Simulation summary

crystal, case, functional, remark, binding energy E_b of the fluorine 1s level with respect to the vacuum level of the surface without adsorbates (calibrated to one measured line) [eV]
fluorinated monoclinic HfO2(001) with 7.6 × 10¹⁴ bridging F atoms/cm², "surface F atom (bonded to Hf; 0.9 Å above the adsorbate-free surface's top heavy atom) beside reacted F2 (split into 2 × F (on Hf)), areal coverage of 0.95 per square nanometer", r2SCAN ΔSCF on r2SCAN+rVV10 geometries, "its lab check passed, but had no case like this; one of several forms of this termination; the surface is metastable, as it has a lower form; other products may be lower", 690.39